First-principles data

formula; system; method; remark; magnitude of the electrostatic potential step across a lone α-In2Se3-type In2S3 layer on this lattice [V]; 2D stiffness coefficient C11 of a single layer [N/m]; 2D stiffness coefficient C12 of a single layer [N/m]
bilayer of α-In2Se3-type In2S3 (fourfold side down) on α-In2Se3-type In2S3 (fourfold side up) sliding from AcBbA BcCaB to AcBbA CaAbC stacking; stacking written from the bottom layer up, anion sites capitalized; r2SCAN+rVV10; not checked against measurements; 1.64; 87.1; 32.7